{"compound": "wurtzite GaN", "space_group": "P63mc", "system": "Ga vacancy defect, charge 0, spin 3/2, about C3v symmetry, nucleus: Ga with 4 N at 1.94 to 1.95 Å, 4.41 Å from the atom with the most spin, mean of 6 alike", "method": "DD-PBE0 on HSE06 geometries", "⁶⁹Ga quadrupole coupling constant [MHz]": 2.23, "Voronoi spin population of the atom [electrons]": 0.001}